| compound | space group | system | method | result |
|---|---|---|---|---|
| NbNi$_4$IrCuTe$_2$ | C2/m, no. 12 | element: Cu | r2SCAN, with a core hole | mean Cu 2p3/2 binding energy with a core hole 932.93 eV; range of the Cu 2p3/2 binding energies over the sites 0.00 eV |
| ordered HfPtSn$_{0.5}$Ge$_{0.5}$ | I$\bar{4}$2d, no. 122 | - | r2SCAN+rVV10 | energy of formation -1.05 eV/atom |
| Li$_3$Zn$_2$In$_3$Se$_4$S$_4$ | P2$_1$/m, no. 11 | - | r2SCAN+rVV10 | shear modulus 17 GPa; Young's modulus 45 GPa |
| cubic Lu$_2$Ge$_2$O$_7$ | - | - | r2SCAN+rVV10 | bulk modulus 231 GPa |